When monoclinic zinc tungstate (111) grown on hexagonal cadmium selenide (10-10) is calculated with r2SCAN+rVV10 with HSE06 band edges, the VBM of the film relative to the substrate is -2.27 eV and the CBM of the film relative to the substrate is 0.625 eV. We ran r2SCAN+rVV10 with HSE06 band edges on Fm-3m NaH(100) on P42/mnm SnO2(110), fit 2 and found that its VBM of the film relative to the substrate is 2.18 eV and its CBM of the film relative to the substrate is 4.22 eV. When P21/m TiS3(001) on Fd-3m Ge(110), fit 2 is calculated with r2SCAN+rVV10 with HSE06 band edges, the VBM of the film relative to the substrate is -0.521 eV and the CBM of the film relative to the substrate is -0.106 eV. When cubic gallium antimonide (110) grown on rhombohedral KLaTe2 (10-11) is calculated with r2SCAN+rVV10 with HSE06 band edges, the VBM of the film relative to the substrate is 1.05 eV and the CBM of the film relative to the substrate is -0.297 eV. When orthorhombic bismuth vanadate (010) grown on monoclinic AlGa3N4 (010) [wurtzite (11-20)] is calculated with r2SCAN+rVV10 with HSE06 band edges, the VBM of the film relative to the substrate is -0.580 eV and the CBM of the film relative to the substrate is -0.763 eV. When cubic strontium chloride (111) grown on tetragonal lanthanum oxyfluoride (101) is calculated with r2SCAN+rVV10 with HSE06 band edges, the VBM of the film relative to the substrate is -0.897 eV and the CBM of the film relative to the substrate is -0.643 eV. We ran r2SCAN+rVV10 with HSE06 band edges on Pca21 Bi2MoO6(120) on I-42d CuGaSe2(103) and found that its VBM of the film relative to the substrate is -1.98 eV and its CBM of the film relative to the substrate is -0.297 eV. When cubic gadolinium oxide (110) grown on cubic boron nitride (110) is calculated with r2SCAN+rVV10 with HSE06 band edges (remark: 4f levels left out), the VBM of the film relative to the substrate is -1.03 eV and the CBM of the film relative to the substrate is -1.43 eV. We ran r2SCAN+rVV10 with HSE06 band edges on Fm-3m CdO(100) on R-3m BaGeF6(01-12) and found that its VBM of the film relative to the substrate is 4.36 eV and its CBM of the film relative to the substrate is -3.32 eV. We ran r2SCAN+rVV10 with HSE06 band edges on monoclinic XeF3 (010) grown on cubic NbRuSb (100) and found that its VBM of the film relative to the substrate is -2.24 eV and its CBM of the film relative to the substrate is 0.993 eV. We ran r2SCAN+rVV10 with HSE06 band edges on cubic magnesium stannide (110) grown on tetragonal copper indium diselenide (110) and found that its VBM of the film relative to the substrate is 0.773 eV and its CBM of the film relative to the substrate is 0.0726 eV. We ran r2SCAN+rVV10 with HSE06 band edges on C2/c NdB3O6(10-1) on P-3m1 CaZn2As2(10-11) (remark: 4f levels left out) and found that its VBM of the film relative to the substrate is -4.18 eV and its CBM of the film relative to the substrate is 2.05 eV. We ran r2SCAN+rVV10 with HSE06 band edges on orthorhombic phosphorus (010) grown on tetragonal tin dioxide (110), fit 2 and found that its VBM of the film relative to the substrate is 3.32 eV and its CBM of the film relative to the substrate is 0.857 eV. We ran r2SCAN+rVV10 with HSE06 band edges on I4/mmm Ba4As2O(001) on F-43m AlSb(110) and found that its VBM of the film relative to the substrate is -0.321 eV and its CBM of the film relative to the substrate is -0.743 eV. When tetragonal zinc fluoride (101) grown on tetragonal InPS4 (100) is calculated with r2SCAN+rVV10 with HSE06 band edges, the VBM of the film relative to the substrate is -2.71 eV and the CBM of the film relative to the substrate is -0.0234 eV. When cubic bismuth stannate (110) grown on cubic indium arsenide (110) is calculated with r2SCAN+rVV10 with HSE06 band edges, the VBM of the film relative to the substrate is -1.47 eV and the CBM of the film relative to the substrate is 1.75 eV.